RPBE//rev-vdW-DF2 predicts that the reaction N2H4* → NH2NH* + H* on Ru(0001) precovered with 1.3 PhEt per nm² (1.59 nm² cell, PhEt: ethylbenzene) (remark: not checked against measurements) has a reaction energy (each species adsorbed separately) of -0.66 eV.
rev-vdW-DF2 predicts that the bond scission of adsorbed CH3COH that gives CH2COH* and H* on rhodium (111) (remark: not checked against measurements) has a reaction energy (each species adsorbed separately) of -0.14 eV.
r²SCAN+rVV10//rev-vdW-DF2 predicts that the reaction cyclo[CH(SiH2)CHCHCHCH]* → (Cp)* + SiH2* on Ni/Si-terminated NiSi(010) (axes b < a < c) (remark: not checked against measurements) has a reaction energy (each species adsorbed separately) of -0.47 eV.
r²SCAN+rVV10//rev-vdW-DF2 predicts that the reaction CpH* → (Cp)* + H* on Si-terminated hexagonal MoSi2(10-11) (remark: not checked against measurements) has a reaction energy (each species adsorbed separately) of 0.23 eV.
r²SCAN+rVV10 predicts that the reaction Si-CH3 + NH3 → Si-NH2 + CH4 of one molecule with one Si-CH3 bond in organosilicate glass (SiCOH) with two methyl groups to three Si (modelled as Si27C18O45H54) (at one 1.84 Å bond picked as typical, with the attacked Si bonded to 3 O and 1 C, and the leaving C to 3 H and 1 Si at angles of 109°, 111° and 113° to the bond) (remark: this method missed its lab check on reaction energies; the glass is a bond-switching model) has a reaction energy (from the free gas and the empty glass, with the by-product removed to the gas, negative if favourable) of -0.71 eV.
rev-vdW-DF2 predicts that the reaction SiCl2OC(CH3)(CHC(CH3)(O))* → SiClOC(CH3)(CHC(CH3)(O))* + Cl* on Ru/Si-terminated CsCl-type RuSi(110) (remark: not checked against measurements) has a reaction energy (each species adsorbed separately) of 0.48 eV.
r²SCAN+rVV10 predicts that the etch step *WO + *Cl → WOCl(g) (the W is an adatom, and takes Cl from the terrace) on W(110) with a terrace Cl coverage of 3.5 nm⁻² (surface area of 1.13 nm² per cell) (remark: not checked against measurements; the open-shell product is less sure) has a reaction energy (to the separated products) of 5.88 eV, a desorption energy of the gaseous product of 6.66 eV and a desorption energy of the gaseous product (from its lowest adsorbed form found) of 6.73 eV.
RPBE//rev-vdW-DF2 gives the reaction C2H4* → 2 CH2* on N-terminated ε-TaN(10-11) (remark: not checked against measurements) a reaction energy (each species adsorbed separately) of -0.20 eV.